Calculated properties

Task: estimate the r2SCAN+rVV10 result for C13H22N2O2 (space group P-1).
Answer: shortest H–N bond length 1.02 Å, shortest C–H bond length 1.09 Å and shortest C–O bond length 1.24 Å

Task: estimate the DFT-r2SCAN result for NiSrPN (space group P4/nmm, No. 129).
Answer: shortest P–N bond length 1.64 Å, shortest Ni–P bond length 2.26 Å and shortest Sr–N bond length 2.58 Å

Q: What does DFT-r2SCAN give for Al₉Cu₂Ba (space group I4₁/amd, No. 141)?
A: The shortest Cu–Al bond length is 2.60 Å and the shortest Ba–Al bond length is 3.42 Å.

Q: What does DFT-r2SCAN give for InCuNiSc (space group F4̄3m, No. 216)?
A: The shortest Ni–In bond length is 2.73 Å, the shortest Sc–Cu bond length is 2.73 Å and the shortest Sc–Ni bond length is 2.73 Å.